Simulation summary

[r2SCAN] BaAu2AlGa in Pmm2, #25, strained +1.2% in shear between [010] and [001]: near-Fermi-level density of states (DOS, window half-width ≈ 0.2 eV) = 0.558 states/eV per atom, strain energy per atom = 0.291 meV per atom, shear stress τ = 0.321 GPa